When the reaction O-H* + AlH3(NEtMe2) → O-AlH2(NEtMe2)* + H2 (first ligand exchange) on low-cristobalite SiO2(101) carrying 4.9 single (Q³) SiOH groups per 100 Å² (simulation box cross-sectional area: 1.63 nm2) is calculated with HSE06-D3(BJ)//r2SCAN+rVV10 with a CCSD(T) cluster correction (remark: r2SCAN+rVV10 missed its lab check on barriers), the ΔE‡ relative to the adsorbed reactants is 0.57 eV, the TS energy relative to isolated reactants is -0.34 eV and the backward activation energy from the adsorbed product complex is 2.01 eV.